DFT results

Compound, Symmetry, Case, Method, Remark, Result
La24LuIn7O48, Cm, -, r²SCANh, -, magnetization M 0.00 μ_B/atom
hexagonal RbMgF3, -, -, DFT (r2SCAN), -, volumetric mass density 3.98 g/cc; ΔE vs. competing phases -12 meV per atom; E_coh per atom 4.56 eV per atom
rhombohedral ordered In1.5Al0.5O3, "R-3, #148", -, DFT (r2SCAN), -, cell volume per atom 11.8 A^3/atom
orthorhombic V2O5, "Pnma, #62", (001) face, r²SCAN+rVV10, -, specific surface energy 0.21 J/m2
triclinic Ag8Zn3Sc4VF28, "P-1, #2", -, hybrid DFT (HSE06), -, calculated energy band gap 0.22 eV
tetragonal ZrFe5Si3, "P4/mmm, #123", -, DFT (r2SCAN), -, B0 166 GPa
tetragonal GaSiO3, "I4_1/a, #88", -, DFT (r2SCAN), -, volumetric mass density 3.08 g/cc; ΔE vs. competing phases 133 meV per atom; E_coh per atom 5.59 eV per atom
tetragonal Ag8Mg15HgGa8Te32, "I-4, #82", -, HSEsol, -, calculated energy band gap 2.01 eV
Ba7SrTi8O24, I4mm, -, an optimally tuned hybrid with spin-orbit coupling, -, calculated energy band gap 3.59 eV
monoclinic ordered Sc3Te0.5Se1.5, "P2_1/m, #11", (10-2) face, DFT (r2SCAN), -, work function φ 3.51 eV
monoclinic Sc3MoN4, "P2/c, #13", (10-1) face, r²SCAN+rVV10, -, ionization potential (IP) 2.86 eV
orthorhombic ZnAlON, "Pca2_1, #29", -, hybrid DFT (HSE06), -, calculated smallest direct gap 3.67 eV
Y2Be2FeSi2O10, P21/c, -, DFT (r2SCAN), -, formation energy -3.15 eV per atom
Y11MoF36, P1, -, DFT (r2SCAN), -, cell volume per atom 11.5 A^3/atom
hexagonal Ba3ZrRu2O9, "P6_3/mmc, #194", -, DFT (r2SCAN), the magnetic order is undecided, maximum on-site magnetic moment 0.52 μB; spontaneous magnetization 0.11 T; spin polarization ratio at the Fermi energy (absolute value) 93 %; FM stabilisation energy against the most favourable competing order -7 meV per magnetic atom
trigonal Na2Ba6Nb2O9(PO4)2, "P-3m1, #164", -, hybrid DFT (HSE06), -, calculated energy band gap 4.75 eV